Calculated properties

| compound | space group | functional | remark | average volume per atom [Å3/atom] |
|---|---|---|---|---|
| Y4Zn2SnSiN8 | Cm | GGA-PBEsol | - | 15.6 |
| Cd2HgO3 | R-3m | r²SCAN | - | 15.1 |
| MnNiSn | P63/mmc | MACE-MPA-0 (machine-learned potential) | - | 15.4 |
| NiPtTe10 | C2/m | GGA-PBEsol | - | 27.6 |
| Zr2ZnN | Cmcm | r2SCAN+SOC | - | 15.6 |
| KAu2AsO4 | I-42m | LDA | - | 14.3 |
| ScHfPd6 | P4/mmm | GGA-PBEsol | - | 15.4 |
| Sc4CoPd2Zn | R-3m | r2SCAN+rVV10 | - | 17.1 |
| titanium monosilicide (TiSi) | C2/c | OFR2 | - | 14.6 |
| InAl4As4Sb | Cm | optPBE-vdW | - | 26.2 |
| MgYZn2In | F222 | GGA-PBEsol | - | 20.4 |
| Ta3NbPt5 | Imm2 | GGA-PBEsol | - | 16.0 |
| BaSr2Au6 | P6/mmm | GGA-PBEsol | - | 25.3 |
| Y5PtZn4 | P4/mmm | GGA-PBEsol | - | 21.5 |
| BeZnHg3Te5 | P1 | SevenNet-l3i5 (machine-learned potential) | - | 32.2 |
| MgLaNO | Pmc21 | r²SCAN | - | 16.3 |
| MnFeCo4Ni8 | Cm | MEAM (force field) | - | 11.1 |
| Li4Mg4Bi3As | P-43m | PBEsol+D3 | - | 23.4 |
| V5Ru2Fe | I4/mmm | r²SCAN | - | 12.7 |
| Sr4MgZnAs4 | Cm | GGA-PBEsol | - | 27.3 |
| NdTlSe2 | R-3m | r²SCAN | not the ground state | 30.9 |
| HfTi2Ga2 | P4/mbm | GGA-PBEsol | - | 16.7 |
| BaAu2SnSe4 | I222 | r²SCAN | - | 29.8 |
| Au8In | C2/m | GGA-PBEsol | - | 17.4 |